Task: estimate the HSEsol result for Al2 Cd1 Li2 Te5 (C2, no. 5).
Answer: calculated smallest direct gap 2.94 eV, density ρ 4.53 g/cc and E_hull (compound itself excluded from the hull) 15 meV/atom

Task: estimate the vdW-DF3-opt2 result for Ge2 Sb1 Te2 (P1, no. 1).
Answer: atomic volume 27.9 Å3/atom

Q: What does r2SCAN+U give for O5 Ti4 (I4/m, no. 87)?
A: The atomic volume is 10.6 Å3/atom.

Task: estimate the r2SCAN meta-GGA result for Y2AgGa3 (P3m1).
Answer: formation energy from the elements -0.65 eV/atom

Q: What does r2SCAN meta-GGA give for VCoAs (Pnma)?
A: The density ρ is 7.95 g/cc, the E_hull (compound itself excluded from the hull) is -2 meV/atom and the E_coh is 4.53 eV/atom.

Q: What does HSE06+D3 give for NaOH·H₂O (P2₁, no. 4)?
A: The atomic volume is 8.3 Å3/atom.

Task: estimate the r2SCAN meta-GGA result for Co3 Th7 (P6₃mc, no. 186).
Answer: net spin moment 0.00 μB/atom

Q: What does r2SCAN meta-GGA give for TlMgAlF6 (F-43m)?
A: The formation energy from the elements is -3.38 eV/atom.